Computed values

## bond-breaking step CH3CH(CH3)OH* → CH3CH(CH3)O* + H* on oxygen-precovered ruthenium (0001), 9.8 O nm⁻², 1.02 nm² cell
RPBE//rev-vdW-DF2 results
remark: any barrier to entering the layer is left out
ETS − E(gas-phase reactant): 1.12 eV

## HCOOH* → HCO* + OH* on Mo(321) precovered with 6.3 Br atoms/nm², 1.11 nm² cell
r2SCAN+rVV10//rev-vdW-DF2 results
remark: the same calculation in rev-vdW-DF2 missed its lab check on clean surfaces' barriers; any barrier to entering the layer is left out
ETS − E(gas-phase reactant): -0.99 eV